With r2SCAN-D4/SMD//B3LYP-D4 with no outer waters, we obtain for the aqueous conversion of [Zr(C3H7NO2)(OH)4(H2O)] (distorted octahedral, singlet, ligand bound by 1 carboxyl O, protonated at amine N) to [Zr(C3H6NO2)(OH)3(H2O)2] (capped octahedral, singlet, ligand bound by 1 amine N and 1 carboxyl O) (balanced by liquid water; ligand, in any protonation state: β-alaninate) (remark: not checked against measurements) a Gibbs energy change under standard-state conditions at 25 °C of 20.4 kJ/mol.

With r2SCAN ΔSCF on r2SCAN+rVV10 geometries, we obtain for a surface Si atom (bonded to 3 Ge, and to C of the adsorbate; 0.4 Å below the adsorbate-free surface's top heavy atom) beside reacted ZnEt2 (split into C2H5Zn (on Ge) and C2H5 (on Si)) on bare Si₀.₅Ge₀.₅(100) in the p(2×2) buckled-dimer reconstruction (surface coverage 0.82 nm⁻²) (remark: its lab check passed, but had no case like this; one random arrangement of the alloy; other products may be lower) a Si 2p3/2 core ionization energy (relative to the vacuum level of the surface with no adsorbate, calibrated using one experimental peak) of 104.28 eV, a Si 2p3/2 binding energy shift relative to the substrate peak of 0.07 eV, a Si 2p3/2 initial-state shift vs. the substrate line of -0.08 eV and a relaxation contribution to the Si 2p3/2 chemical shift with respect to the substrate peak of 0.15 eV.

With optB88-vdW//rev-vdW-DF2, we obtain for HCl adsorbed on the Si-terminated TaSi₂(101̄2) surface pre-covered by 5.2 Cl nm⁻² (1.53 nm² of surface per periodic cell) (remark: the same calculation in rev-vdW-DF2 missed its lab check on clean surfaces) an adsorption energy (negative values indicate binding) of -0.38 eV and a weakening of adsorption relative to the clean surface (positive if weaker) of -0.11 eV.

Calculations on the loss of one H atom from adsorbed CH₃CH₂I to the Ir(111) surface, leaving CH₃CHI* and H*, at a PF₃ precoverage of 2.9 per nm² (1.03 nm² of surface per periodic cell) with harmonic transition-state theory on optB88-vdW//rev-vdW-DF2 (remark: the same calculation in rev-vdW-DF2 missed its lab check on clean surfaces' barriers; any barrier to entering the layer is left out; further bonds break past the saddle) yield a common logarithm of the reaction probability per surface collision from the gas phase at 300 °C, layer blocking not included of -1.7.

With PBEsol on HSE06 geometries, we obtain for the Si_Ge–V_Ge center in rutile GeO₂ (#136) (charge -3, spin 1/2, about C1 symmetry, nucleus: Si with 6 O at 1.76 to 1.81 Å, part of the defect, 1.8 Å from the atom with the most spin) (remark: the isotropic part lacks core polarization) a Si-29 contact hyperfine constant of 20.3 MHz and a ²⁹Si dipolar hyperfine coupling T (A∥ = a_iso + 2T) of -0.54 MHz.

With r2SCAN meta-GGA, we obtain for an O atom (bonded to 1 In and 3 Zn; 2.74 Å from the defect) at an O vacancy with one H 4.2 Å away (charge -1; as H on metal; the missing O was bonded to 2 In and 2 Zn; the metals nearest to the vacant site are In at 1.6 Å, Zn at 2.0 Å, Zn at 2.5 Å, In at 3.1 Å and Zn at 3.3 Å) in amorphous In-Zn-O with In:Zn = 1:2 (remark: such values missed their lab check; a learned potential made the glass; it may ionize in a larger cell; metals trap two of the electrons, and in HSE06 such forms are almost never as stable as charge +1) a ¹⁷O QCC (C_Q) of -1.76 MHz and an electric-field-gradient (EFG) asymmetry η of 0.71.

With harmonic transition-state theory on r2SCAN+rVV10//rev-vdW-DF2, we obtain for the surface reaction between Al(CH₃)₃* and MoF₅* giving Al(CH₃)₃F* and MoF₄* on molybdenum (110) (remark: the same calculation in rev-vdW-DF2 missed its lab check on barriers; only an estimate, as no saddle converged; further bonds break past the saddle) a 200 °C forward rate constant per site at unit coverages, log10(k/s⁻¹) of 4.3, a 300 °C forward rate constant per site at unit coverages, log10(k/s⁻¹) of 6.1, a 400 °C forward rate constant per site at unit coverages, log10(k/s⁻¹) of 7.3 and a log10 of the reverse reaction rate per site in s⁻¹ at unit coverages and 300 °C of 2.4.

Calculations on the removal of one surface atom as CoCl3(g) on CoSi₂(111) with Si–Co–Si trilayer termination and 12.8 Cl atoms nm⁻² adsorbed on the initially clean surface (simulation cell with a 1.10 nm² cross-section parallel to the surface) with r2SCAN+rVV10 (remark: not checked against measurements; a rebuilt layer, which a real surface needn't reach; an upper bound) yield a lowest-energy removal cost among the sites examined, any ligands taken off the surface of 5.18 eV.

With rev-vdW-DF2, we obtain for an ordered monolayer of the amine C8H19N (R-NH2 → RNH2*, R = octyl) on uncoated GaN(101̄0) substrate (remark: this kind of calculation missed its lab check; at one density or more, protons moved, so the layer isn't quite the equation's product) a most stable coverage by energy per molecule (among 2.43, 3.04 and 4.06) of 3.04 molecules/nm².

Calculations on the SiCN model cluster SiF₃-NHSi(CH₃)₃ at the first transition state of its silicon–nitrogen bond cleavage by HF in aqueous medium (3 further explicit waters, etchant at 1 mol/L, associative path; at this point: Si-F forms and 2 H transfers) with B3LYP-D4/C-PCM yield a Si–N distance to the leaving group of 1.685 Å, an imaginary frequency magnitude of 242 cm⁻¹, a d(Si–F) of the forming bond of 2.288 Å and an entering group–reaction centre–leaving group angle of 82 deg.

Calculations on an O atom (bonded to 3 In; 3.49 Å from the defect) at two interstitial H from a split H2 (charge 0; as one H on metal and a hydroxyl; the metals nearest to either H are In at 1.9 Å, In at 2.1 Å, In at 2.6 Å, In at 2.6 Å and In at 3.1 Å) in amorphous In₂O₃ (a-In₂O₃) with HSE06 on r2SCAN geometries (remark: such values missed their lab check; a learned potential made the glass; includes a lasting rearrangement of the glass) yield a ¹⁷O QCC (C_Q) of 1.89 MHz.

Calculations on the Al_Zr–Hᵢ center in ordered Hf₀.₅Zr₀.₅O₂ (#7) (polar orthorhombic phase, Hf and Zr in alternate (001) planes, charge +1, spin 1/2, about C1 symmetry, nucleus: O with 1 H at 0.98 Å, 1 Al at 1.93 Å, 1 Hf at 2.37 Å and 1 Zr at 2.61 Å, 2.76 Å from the atom with the most spin) with DD-PBE0 on HSE06 geometries (remark: a lower, rearranged state exists) yield a ¹⁷O Fermi contact term of -5.46 MHz, a ¹⁷O anisotropic hfi parameter (A∥ − a)/2 of -3.66 MHz, a ¹⁷O quadrupole coupling constant of -4.96 MHz and a Voronoi atomic spin population ρ of 0.018 electrons.

Calculations on Sn-doped SrZrO₃ perovskite (2 Sn replacing Zr per 8 f.u.) (single quasirandom supercell with P21/m symmetry at zero stress) with r2SCAN+rVV10 (remark: not checked against measurements) yield a maximum deviation of oxygen from its ideal crystallographic position of 0.48 Å.

With LDA on r2SCAN+rVV10 geometries, we obtain for a free-standing (112) film of 8 cation layers cut from tetragonal (P42/nmc) HfO2 (indexed on a 3.6 × 3.6 × 5.2 Å cell, with 1 HF taken up on each face per 36 Å² cell) (remark: not checked against measurements; the bare film is only metastable; it may have no barrier to the lower form; only metastable) an average adsorption energy E_ads per HF molecule, referenced to the clean slab (negative if favourable) of -3.052 eV.

Calculations on the Ag_Zn–N_O center in wurtzite ZnO (#186) (charge 0, spin 1, about C1 symmetry, nucleus: Zn with 3 O at 1.95 Å and 1 N at 2.08 Å, 2.08 Å from the atom with the most spin) with r2SCAN on HSE06 geometries (remark: the ground state is unsure) yield a ⁶⁷Zn quadrupolar coupling constant CQ of 21.7 MHz and a Voronoi atomic spin population ρ of 0.054 electrons.

With transition-state theory on r2SCAN+rVV10 with PBEsol's prefactor, we obtain for a single Rh adatom at an Bi-substituted A-type step of Rh(111), with every second edge atom replaced by Bi (remark: this method missed its lab check on barriers; the adatom is metastable, as it's lower once it enters or rearranges the surface; the slab's magnetism may be an artefact; the added element's arrangement is assumed; the prefactor is assumed, and may be tenfold off; only a scale, as the barrier is under 3 kT) a terrace diffusion hop rate per path at 250 °C of 2.7e+11 s⁻¹ and a terrace diffusion hop rate per path at 400 °C of 4.9e+11 s⁻¹.